DFT results

r2SCAN+SOC gives Hg4S3Se (space group P3m1) a heat of formation of -0.25 eV atom⁻¹.

GGA-PBEsol predicts that SrRu₂HfO₆ (strontium ruthenium hafnium oxide) (space group Fm3̄m) has a heat of formation of -1.45 eV atom⁻¹.

GGA-PBE gives In2GaAs2Sb (space group Cm) (remark: doubtful: it includes the strain energy of another functional's geometry) a heat of formation of -0.20 eV atom⁻¹.

DFT-LDA predicts that Ga₄InP₄As (space group R3m) has a heat of formation of -0.32 eV atom⁻¹.

GGA-PBEsol gives Sr2CaGa3Sn3H3 (space group R3) a heat of formation of -0.49 eV atom⁻¹.

GGA-PBE predicts that Sn₃N₄ (tin nitride) (space group P31c) (remark: doubtful: it includes the strain energy of another functional's geometry) has a heat of formation of 0.36 eV atom⁻¹.

SevenNet-0+D3(BJ) (machine-learned potential) gives LaBiAl2O6 (space group R32) a heat of formation of -2.83 eV atom⁻¹.

GGA-PBE gives the Fe-Co-Ni compound Fe₃Co₂Ni₃ (space group P4̄m2) (remark: doubtful: it includes the strain energy of another functional's geometry) a heat of formation of -0.02 eV atom⁻¹.